First-principles data

With r2SCAN, we obtain for orthorhombic Ba$_3$SnS$_4$ (Pmm2, orthorhombic) a powder d$_{eff}$ of 103 pm/V, a maximum second-order NLO coefficient d for co-polarized fundamental and SH waves of 183 pm/V and a nonlinear optical Miller delta δ$_M$ of 0.774 pm/V.
With r2SCAN, we obtain for delafossite LuAgO$_2$ (T = 300 K) a phonon thermal conductivity of 12 W/(m·K), an isotopically pure lattice thermal conductivity of 12 W/(m·K), a phonon thermal conductivity κ$_{ph}$ in grains of size 100 nm of 7.5 W/(m·K), a phonon thermal diffusivity of 5.5 mm²/s, an isochoric heat capacity Cv of 2.22 MJ/(m³ K) and a specific-heat-weighted anharmonic phonon linewidth in percent of frequency of 2.3.
With r2SCAN, we obtain for trigonal LiMgAlH$_6$ (P321, trigonal) a centre of the most intense infrared absorption band of 736 1/cm, a band strength A of the most intense IR absorption of 2998 km/mol, a total intensity of the IR-active modes of 16306 km/mol and a highest polar LO phonon frequency of 1708 1/cm.
Calculations on valence-band holes in rhombohedral SrTi(BO$_3$)$_2$ (R-3, rhombohedral) with r2SCAN + spin-orbit coupling yield a S at carrier concentration 1e+18 cm⁻³ and T = 300 K of 717 μV K⁻¹, a S at carrier concentration 1e+19 cm⁻³ and T = 300 K of 519 μV K⁻¹, a S at carrier concentration 1e+20 cm⁻³ and T = 300 K of 324 μV K⁻¹ and a S at carrier concentration 1e+21 cm⁻³ and T = 300 K of 154 μV K⁻¹.